Calculated properties

1. GaAs (001)/HfW2 interface: DFT-r2SCAN energy per unit interface area 0.46 J/m^2
2. β-Ga2O3 (001)/Ba interface: DFT-r2SCAN energy per unit interface area -3.16 J/m^2